Simulation summary

Q: What does r2SCAN+U+rVV10 give for Mn2BrCl4 (space group Fdd2)?
A: The resistivity times mean free path along worst axis is 469 ×10⁻¹⁶ Ω m².

Q: What does r2SCAN give for VTiSi2As2 (space group P4mm)?
A: The resistivity times mean free path along worst axis is 53.3 ×10⁻¹⁶ Ω m².

Task: estimate the r2SCAN result for ZnTi4C3 (space group P63/mmc).
Answer: resistivity times mean free path along worst axis 55.0 ×10⁻¹⁶ Ω m²

Q: What does r2SCAN give for Cr4BiSe8 (space group R-3m)?
A: The resistivity times mean free path along worst axis is 132 ×10⁻¹⁶ Ω m² and the spin polarisation of current is 76 %.

Q: What does r2SCAN give for BaSrMg6 (space group Amm2)?
A: The resistivity times mean free path along worst axis is 21.8 ×10⁻¹⁶ Ω m².

Q: What does r2SCAN give for Sr2NiSi2 (space group C2/m)?
A: The resistivity times mean free path along worst axis is 59.4 ×10⁻¹⁶ Ω m².

Q: What does r2SCAN give for SnFe6V (space group P4/mmm)?
A: The resistivity times mean free path along worst axis is 15.2 ×10⁻¹⁶ Ω m² and the spin polarisation of current is 57 %.

Task: estimate the r2SCAN result for Al2GaZnAg (space group P21/m).
Answer: resistivity times mean free path along worst axis 14.5 ×10⁻¹⁶ Ω m²